Computed values

a-InGaZnO₄ (low density, 5.24 g/cc), O atom (bonded to 1 Ga and 2 Zn; 2.90 Å from the defect) at an O vacancy holding two H (charge +2; as one H on metal and a hydroxyl; the missing O was bonded to 2 Ga and 1 Zn; nearest metals Ga at 1.7 Å, Ga at 1.9 Å, In at 4.0 Å, Ga at 4.0 Å and Zn at 4.2 Å)
functional: LAK on r2SCAN geometries
remark: such values missed their lab check; a learned potential made the glass
nuclear quadrupole coupling constant C_Q of ¹⁷O: -4.67 MHz